DFT results

When a (111) slab of Cs2GeCl6 (space group No. 225) (film 22.8 angstroms in thickness) is calculated with DFT (LDA), the ionization potential (IP) is 6.67 eV.
We ran PBE+D3(BJ) on a two-dimensional structure of Sn2HfSe6 (space group No. 12) (N = 2 layers) and found that its ⟨dNN⟩ is 2.700 Å, its z_max − z_min of the atomic positions is 9.307 Å and its avg. interlayer spacing is 6.087 Å.
We ran DFT (LDA) on a (001) slab of B20 SnRh (film 5.1 angstroms in thickness) and found that its ⟨dNN⟩ is 2.604 Å, its slab thickness between the outermost nuclei is 3.430 Å and its smallest interatomic separation is 2.565 Å.
We ran DFT (r2SCAN) on a neutral Al antisite on the In site (site 2 of 3) in AlIn5Sb6 (space group No. 25) (24-atom cell, μi = μi(pure element)) and found that its ΔEf is 0.01 eV.
When Nb2ZrHf3C3N3 (space group No. 6) is calculated with DFT (PBEsol), the E_f is -1.39 eV atom⁻¹.
When a neutral I vacancy in SbSeI (space group Pnma) (24-atom cell) is calculated with PBE+D3(BJ), the mean outward displacement of first-shell atoms from the defect site is -0.140 Å and the largest host-atom relaxation distance is 0.207 Å.
We ran PET-OMat-S (machine-learned potential) on a (010) slab of CoMo2S4 (space group No. 12) (film 8.0 angstroms in thickness) and found that its γ_surf is 0.83 J/m2.
We ran hybrid DFT (HSE06) on Zn6S3SeTe2 (space group No. 25) and found that its theoretical maximum gap around the Fermi energy is 2.197 eV and its theoretical energy gap between occupied and unoccupied states is 2.197 eV.
We ran DFT (LDA) on a (0001) slab of rhombohedral Sb (space group No. 166) (film 7.4 angstroms in thickness) (remark: doubtful: the k-mesh, or the interpolation on it, may be too coarse) and found that its workfunction is 4.55 eV. In experiments on Sb (R-3m), the work function is 4.63 eV (clean surface in vacuum).
When Ba2KAsBr2 (space group No. 38) is calculated with HSE06+D3(BJ)-ATM, the theoretical maximum gap around the Fermi energy is 1.686 eV and the theoretical energy gap between occupied and unoccupied states is 1.686 eV.
We ran PBE0@PBE on a (100) thin film of GeSiN2O (film thickness ~10 Å, plane indexed on the ordered lattice) and found that its theoretical Eg is 5.14 eV.
We ran SCAN on a neutral vacant Si site in 3C-SiC (Si-rich environment, 54 atoms per supercell) (remark: doubtful: it includes the strain energy of another functional's geometry) and found that its ΔEf is 7.68 eV.
We ran DFT (PBE) on a (100) slab of In4CuAg (space group No. 97) (film 10.3 angstroms in thickness) and found that its density of electronic states g(E) within roughly 0.2 eV on either side of the Fermi level is 0.499 states/eV per atom.
When a (11-20) slab of ilmenite TiMgO3 (film 5.1 angstroms in thickness) is calculated with LDA+U (remark: doubtful: it includes the strain energy of another functional's geometry), the γ_surf is 1.68 J/m2.
When a (11-20) slab of CuPt-ordered AlInP2 (film 8.1 angstroms in thickness) is calculated with r2SCAN+SOC (remark: doubtful: it includes the strain energy of another functional's geometry), the γ_surf is 0.81 J/m2.
We ran DFT (r2SCAN) on Al6Co (space group No. 12) and found that its density of electronic states g(E) within roughly 0.2 eV on either side of the Fermi level is 0.398 states/eV per atom.
We ran DFT (PBEsol) on cubic spinel SiGe2N4 and found that its calculated density is 5.761 g/cm3, its ⟨dNN⟩ is 1.857 Å, its a-axis lattice constant is 8.087 Å, its mean separation ⟨d⟩ between germanium and its 4 closest neighbors is 1.992 Å and its mean separation ⟨d⟩ between silicon and its 4 closest neighbors is 1.803 Å.
When ZrHf2Se6 (space group No. 164) is calculated with PBE0, the theoretical maximum gap around the Fermi energy is 1.440 eV and the theoretical energy gap between occupied and unoccupied states is 1.440 eV.
We ran WC on Al substituting for Si (next to 4 Si) in Si4Ge3Sn (space group P3m1) (25% Al) and found that its density of electronic states g(E) within roughly 0.4 eV on either side of the Fermi level is 0.242 states/eV per atom.
When β-LiAl (space group Fd-3m) is calculated with DFT (r2SCAN), the a-axis lattice constant is 6.329 Å. When it is measured, a = 6.37 Å (δ, cubic).
We ran DFT (PBE) on AlScN2 (space group No. 123) and found that its volume is 10.2 Å3/atom.
When Al5Cu3Ru2 (space group No. 12) is calculated with BLYP, the density of electronic states g(E) within roughly 0.4 eV on either side of the Fermi level is 0.329 states/eV per atom.
When a (100) slab of CuLaOS (space group No. 129) (film 7.9 angstroms in thickness) is calculated with hybrid DFT (HSE06), the theoretical lowest direct bandgap is 2.882 eV. As measured, bulk CuLaOS (tetragonal, P4/nmm) has a band gap of 3.14 eV (direct).
When a (0001) slab of ilmenite-type MgSiO3 (film 13.7 angstroms in thickness) is calculated with HSE06@PBE, the theoretical lowest direct bandgap is 5.714 eV. Experimentally, bulk MgSiO3 (enstatite, Pbca) has a band gap of 8.8 eV (300 K, normal-incidence specular reflectance).